First-principles data

Compound	System	Theory	Remark	Total cross section for ionization by electron impact at 12 eV [Å²]	Total cross section for ionization by electron impact at 15 eV [Å²]	Total cross section for ionization by electron impact at 20 eV [Å²]	Total cross section for ionization by electron impact at 30 eV [Å²]	Total cross section for ionization by electron impact at 50 eV [Å²]	Total cross section for ionization by electron impact at 70 eV [Å²]
gaseous SnCl3I	name: trichloroiodotin	binary-encounter-Bethe (BEB) theory on Hartree-Fock orbitals with an ωB97M-V threshold	not checked against measurements	0.603	2.66	7.14	12.6	16.5	16.9
gaseous NCl2	name: nitrogen dichloride	binary-encounter-Bethe (BEB) theory on Hartree-Fock orbitals with an ωB97M-V threshold	not checked against measurements	0.102	0.780	2.40	4.86	7.00	7.51
gaseous WF5(OSiMe3)	name: pentafluoro(trimethylsiloxo)tungsten	binary-encounter-Bethe (BEB) theory on Hartree-Fock orbitals with an ωB97M-V threshold	not checked against measurements; Hartree-Fock's electronic state may differ from DFT's	0.148	0.759	3.54	9.89	16.3	18.6
gaseous CoHCl	name: chlorohydridocobalt	binary-encounter-Bethe (BEB) theory on Hartree-Fock orbitals with an ωB97M-V threshold	not checked against measurements; Hartree-Fock's electronic state may differ from DFT's	0.105	1.14	2.79	4.89	6.50	6.79